First-principles data

r²SCAN+rVV10 gives CdB₃O₃(OH)₅·H₂O (P1̄) a formation enthalpy of -1.7 eV atom⁻¹. r²SCAN+rVV10 predicts that Tl₃Bi₃USe₈ (R3̄m) has a formation enthalpy of -0.7 eV atom⁻¹. DFT-r2SCAN predicts that FePTe (P2₁/c) has a formation enthalpy of -0.2 eV atom⁻¹. r²SCAN+U+rVV10 gives NaPb₂CrCl₈ (P2/m) a formation enthalpy of -1.4 eV atom⁻¹. DFT-r2SCAN predicts that CsScSn₂F₈ (P1̄) has a formation enthalpy of -3.1 eV atom⁻¹. r²SCAN+rVV10 predicts that K2Ag2NpSe4 (C2/m) has a formation enthalpy of -1.2 eV atom⁻¹. DFT-r2SCAN gives Rb3KZn2Sn2 (Pm) a formation enthalpy of -0.2 eV atom⁻¹. DFT-r2SCAN gives Rb₂Pt₃US₆ (Fmmm) a formation enthalpy of -1.2 eV atom⁻¹. DFT-r2SCAN predicts that HfTi₂NbC₄ (P2/m) has a formation enthalpy of -0.9 eV atom⁻¹. DFT-r2SCAN predicts that Fe₄Pd₄Pt (I4/mmm) has a formation enthalpy of -0.1 eV atom⁻¹. DFT-r2SCAN predicts that MgCu2P4 (Fddd) has a formation enthalpy of -0.3 eV atom⁻¹. DFT-r2SCAN gives Rb2CuCl4·2H2O (P42/mnm) a formation enthalpy of -1.4 eV atom⁻¹.